formula  symmetry  system  functional  remark  net magnetic moment μ [μB/atom]
CoC4N2H4Cl2  Cmmm  sheet, 2 layers  HISS  -  0.2
CoGaGe  P4/nmm  (100) surface, 11.8 Å film  LDA  -  0.0
Mn4Ir2Rh4Pt2AlGa3  Fmm2, #42  -  WC  -  1.1
CuAuO2  P63/mmc  (10-10) surface, 7.7 Å film  HISS  -  0.1
CdCo2F6 (10-11) surface  P-31m, #162  t_film = 13.2 Å  BLYP  -  0.7
AgMnZrS4  Imma, #74  -  GGA-PBEsol  not the ground state  0.5
FePd6Zn5  C2/m  -  HISS  -  0.3
ReMoAu10  Imm2, #44  -  HSE  -  0.5
Co4NiAg3  Cmmm, #65  -  LDA  -  0.9
CuTa2O6 (copper(II) tantalate)  P-1, #2  (100) face, t_film = 7.3 Å  r2SCAN+rVV10  not the ground state  0.1
KIrF6 (potassium hexafluoroiridate(V))  R-3m, #166  (11-20) face, t_film = 15.2 Å  LDA  -  0.2
CeZn2Al2  I4/mmm, #139  -  TASK  -  0.2
CrMnO2F2  Cmmm, #65  -  r²SCAN  -  1.2
NbVMo2F12  I4/mmm  -  r²SCAN  not the ground state; doubtful: two programs disagree under PBEsol  0.5
Ti2VGe2 (100) surface  P4/mbm, #127  t_film = 6.5 Å  r²SCAN  -  0.6
Hf4Fe  I4/m  (100) surface, 11.5 Å film  GGA-PBEsol  -  0.0
RbNiInCl6  P312, #149  -  r2SCAN+rVV10  -  0.2
Rb2Cu2Mn2TeS3  C2, #5  -  HSE  not the ground state  1.0
Co (cobalt metal)  P6/mmm, #191  (0001) face, t_film = 6.4 Å  LDA  -  1.7
PuCl3 (plutonium(III) chloride)  P63/m, #176  (0001) face, t_film = 6.2 Å  GGA-PBEsol  -  1.2
U2N2Te  I4/mmm  (101) surface, 11.0 Å film  GGA-PBEsol  -  0.8
ScCrO4 (110) surface  I41/amd, #141  t_film = 9.5 Å  GGA-PBEsol  -  0.2
CoNi2  -  (001) film, thickness of about 10 Å, with substitution of the outermost Ni by Ru  HSE03  -  1.4
Fe4Pt3Pd  P-1, #2  -  GGA-PBEsol  -  1.6